Calculated properties

crystal	space group	method	result
Bi3LaTe6	P21/m, #11	r2SCAN's bands fitted to HSE06's (with spin-orbit coupling)	band gap of the bands used, in HSE06 with spin-orbit coupling 0.23 eV
Al4Mo3Si2(101) slab	C2, #5	DFT-r2SCAN	surface energy 2.1 J/m2